Simulation summary

PbSb2Te4 (R-3m)
functional: r2SCAN+rVV10
magnetic moment: 0.00 μB/atom

Y2OsC2 (Pnma)
functional: r2SCAN
magnetic moment: 0.00 μB/atom

Ba2PBr (R-3m, No. 166)
functional: r2SCAN+rVV10
magnetic moment: 0.00 μB/atom

MnCuO2 (C2/m, No. 12)
functional: r2SCAN+U
magnetic moment: 0.00 μB/atom

UBr3F (C2/m, No. 12)
functional: r2SCAN+rVV10
remark: the magnetic order is undecided
magnetic moment: 0.40 μB/atom

Be2RhMn (Fm-3m, No. 225)
functional: r2SCAN
magnetic moment: 0.83 μB/atom

CdAsP (Pna21)
functional: HSE06
magnetic moment: 0.00 μB/atom

Ni9Ge4B2 (I-42m, No. 121)
functional: r2SCAN
magnetic moment: 0.00 μB/atom

Ta2HfC3 (P-3m1, No. 164)
functional: PBEsol
magnetic moment: 0.00 μB/atom

InS2 (C2/m)
functional: r2SCAN+rVV10
magnetic moment: 0.00 μB/atom

Zn8Te7S (F-43m)
functional: r2SCAN
magnetic moment: 0.00 μB/atom

GaAc5Te4 (I4/m, No. 87)
functional: r2SCAN
magnetic moment: 0.00 μB/atom

Ni2Ca3As3 (Cmcm, No. 63)
functional: r2SCAN
magnetic moment: 0.00 μB/atom

PtNb2Se7 (C2/m, No. 12)
functional: r2SCAN+D4
magnetic moment: 0.00 μB/atom

Al3Co7 (C2/m, No. 12)
functional: r2SCAN
magnetic moment: 1.06 μB/atom

Mo3OsSc17O36 (P1, No. 1)
functional: r2SCANh
remark: the magnetic order is undecided
magnetic moment: 0.02 μB/atom